When CrTa2O5N (space group P1, #1) is calculated with r2SCAN+U, the hole effective mass at 6 degrees from the direction perpendicular to the bc plane is 3.4 m_0 and the hole effective mass at 11° from [011] is 18 m_0.
When C15H14BrN3O4 (space group P2_1, #4) is calculated with r2SCAN+rVV10, the hole effective mass along the b axis is 37 m_0.
We ran r2SCAN+rVV10 on Gd2SiBr2 (space group P-3m1, #164) and found that its hole effective mass in the ab plane is 0.99 m_0 and its hole effective mass along [001] is 25 m_0.
When Sr5Ta4O15 (space group P-3m1) is calculated with DFT (r2SCAN), the hole effective mass in the ab plane is 1.6 m_0 and the hole effective mass along [001] is 15 m_0.
We ran r2SCAN+rVV10 on LiBa2GeH (space group P21/m) and found that its hole effective mass along the b axis is 0.43 m_0, its m_h at 3° to [001] is 0.74 m_0 and its hole effective mass at 3 degrees from the direction perpendicular to the bc plane is 3.6 m_0.
We ran DFT (r2SCAN) on CsZn2AsH2 (space group Cmcm, #63) and found that its m_h* (∥ a) is 0.56 m_0, its hole effective mass along [001] is 2.0 m_0 and its hole effective mass along the b axis is 27 m_0.
When Rb2Cr2UTe6 (space group C2/m) is calculated with r2SCAN+rVV10, the hole effective mass along the b axis is 0.50 m_0 and the m_h* (∥ a) is 4.0 m_0.
When SrAl2As2 (strontium aluminum arsenide) (space group P6_3/mmc, #194) is calculated with DFT (r2SCAN), the hole effective mass in the ab plane is 0.56 m_0 and the hole effective mass along [001] is 0.097 m_0.
We ran DFT (r2SCAN) on LiPbInO4 (space group Imma) and found that its m_h* (∥ a) is 0.89 m_0, its hole effective mass along [001] is 15 m_0 and its hole effective mass along the b axis is 22 m_0.
When Mn2ScS4 (manganese scandium sulfide) (space group P4_1, #76) is calculated with DFT (r2SCAN), the hole effective mass in the ab plane is 18 m_0 and the hole effective mass along [001] is 4.3 m_0.
When KLi2CuF8 (potassium lithium copper fluoride) (space group P-1, #2) is calculated with DFT (r2SCAN), the effective mass of holes in the [1−11] direction is 21 m_0.
When C6H4Ag2N2O5 (space group P2_1/c, #14) is calculated with r2SCAN+rVV10, the hole effective mass along the b axis is 2.8 m_0, the hole effective mass at 2° from [101] is 5.1 m_0 and the hole effective mass at 4° from [10−1] is 49 m_0.
When GdCmZr2O7 (space group Imma, #74) is calculated with DFT (r2SCAN), the hole effective mass along the b axis is 5.3 m_0, the hole effective mass along [001] is 9.3 m_0 and the m_h* (∥ a) is 16 m_0.
When PdSiTe3 (space group C2/m, #12) is calculated with r2SCAN+rVV10, the hole effective mass at 16° from [101] is 0.46 m_0, the hole effective mass along the b axis is 2.0 m_0 and the hole effective mass at 10° from [10−1] is 2.1 m_0.
When C6H4F3N (space group P2_12_12_1, #19) is calculated with r2SCAN+rVV10, the m_h* (∥ a) is 3.3 m_0.
We ran DFT (r2SCAN) on YInO3 (yttrium indium oxide) (space group Pnma, #62) and found that its m_h* (∥ a) is 0.77 m_0, its hole effective mass along [001] is 1.7 m_0 and its hole effective mass along the b axis is 3.0 m_0.
We ran r2SCAN+U+rVV10 on AgMnBrCl6 (space group C2, #5) and found that its m_h at 14° to [001] is 1.6 m_0, its hole effective mass along the b axis is 3.5 m_0 and its hole effective mass at 14 degrees from the direction perpendicular to the bc plane is 12 m_0.
When Fr3RbS2 (francium rubidium sulfide) (space group P-4m2, #115) is calculated with r2SCAN+rVV10, the hole effective mass in the ab plane is 2.6 m_0 and the hole effective mass along [001] is 1.9 m_0.
When C14H20N2O10 (space group P-1, #2) is calculated with r2SCAN+rVV10, the hole effective mass at 4° from [1−10] is 3.8 m_0 and the hole effective mass at 23° from [110] is 17 m_0.
When BaZn2F6 (space group C2/m) is calculated with DFT (r2SCAN), the hole effective mass at 14 degrees from the direction perpendicular to the bc plane is 8.4 m_0 and the hole effective mass along the b axis is 8.6 m_0.
When Ag3BiTe3 (space group R-3) is calculated with r2SCAN+rVV10, the hole effective mass in the ab plane is 0.54 m_0 and the hole effective mass along [001] is 0.49 m_0.
When NaTlHg2Cl8 (space group P-1) is calculated with r2SCAN+rVV10, the hole effective mass at 2° from [1−10] is 0.64 m_0, the hole effective mass at 6° from [111] is 9.6 m_0 and the hole effective mass at 3° from [11−1] is 22 m_0.
When C6H14O6 (space group P21) is calculated with r2SCAN+rVV10, the hole effective mass at 7° from the a axis is 2.3 m_0, the effective mass of holes at 7° to the ab-plane normal is 6.8 m_0 and the hole effective mass along the b axis is 12 m_0.
We ran r2SCAN+rVV10 on P4S3I2 (space group P-1, #2) and found that its hole effective mass at 18° from [110] is 3.4 m_0, its hole effective mass at 33° from [1−10] is 4.5 m_0 and its hole effective mass at 2° from [1−11] is 10 m_0.
We ran DFT (r2SCAN) on KLiN2H4S2O6 (space group P21) and found that its hole effective mass at 20° from the a axis is 11 m_0, its hole effective mass along the b axis is 16 m_0 and its effective mass of holes at 20° to the ab-plane normal is 26 m_0.
When Na2BaCrO4 (sodium barium chromium oxide) (space group I-42m, #121) is calculated with r2SCAN+U, the hole effective mass in the ab plane is 4.7 m_0 and the hole effective mass along [001] is 29 m_0.
We ran r2SCAN+rVV10 on Ba2SiP2 (space group P2_1/c, #14) and found that its hole effective mass at 3 degrees from the direction perpendicular to the bc plane is 0.58 m_0, its m_h at 3° to [001] is 0.79 m_0 and its hole effective mass along the b axis is 1.1 m_0.
When CsAgTc2O8 (cesium silver technetium oxide) (space group C2/m, #12) is calculated with DFT (r2SCAN), the hole effective mass along the b axis is 2.4 m_0 and the hole effective mass at 19° from [101] is 45 m_0.
When SrTe3O8 (space group P4_2/m, #84) is calculated with DFT (r2SCAN), the hole effective mass in the ab plane is 4.2 m_0 and the hole effective mass along [001] is 0.43 m_0.
When K2NdAcTe4 (potassium neodymium actinium telluride) (space group P2/m, #10) is calculated with r2SCAN+rVV10, the m_h* (∥ a) is 0.52 m_0, the hole effective mass along the b axis is 0.54 m_0 and the effective hole mass along the ab-plane normal is 2.1 m_0.
We ran DFT (r2SCAN) on SrCuInS3 (strontium copper indium sulfide) (space group P2_1/m, #11) and found that its hole effective mass along the b axis is 0.48 m_0 and its hole effective mass at 2° from the a axis is 31 m_0.
When Rb2Zn3PdF12 (rubidium zinc palladium fluoride) (space group R-3m, #166) is calculated with DFT (r2SCAN), the hole effective mass in the ab plane is 1.1 m_0.